When a rutile TiO₂ supercell (8 formula units) containing 1 oxygen vacancy and 2 Gd substituting for Ti (lowest-energy config. found, stress = 0, s.g. Imm2, ideal-rutile axes a ≤ b) is calculated with PBEsol (remark: not checked against measurements; its symmetry isn't settled), the unit-cell dimension a is 4.781 Å, the unit-cell dimension b is 4.781 Å, the c is 3.143 Å, the unit-cell volume per formula unit (V/Z) is 35.65 Å³ and the max(abs(α − 90°), abs(β − 90°), abs(γ − 90°)) is 6.9 °. We ran PBEsol on the rutile polymorph of TiO₂ ((101) film at -2% biaxial strain, space group P21/c, the ideal rutile cell's axes) (remark: not checked against measurements) and found that its unit-cell dimension a is 4.549 Å, its unit-cell dimension b is 4.501 Å, its c is 2.953 Å, its unit-cell volume per formula unit (V/Z) is 30.22 Å³ and its max(abs(α − 90°), abs(β − 90°), abs(γ − 90°)) is 1.8 °. When LuGa3 in Pm-3m is calculated with PBEsol, the unit cell dimension a is 4.135 Å. In the lab, it shows a = 4.19 Å (Cu3Au type). When (Be, Si) co-doped layered hexagonal AlN with 12.5% Be and 12.5% Si on the cation sites, layers held flat (unstressed, disorder represented by a single Al₃₆Be₆Si₆N₄₈ quasirandom cell) is calculated with r2SCAN+rVV10 (remark: not checked against measurements), the a-axis length is 3.223 Å and the lattice parameter c is 4.151 Å.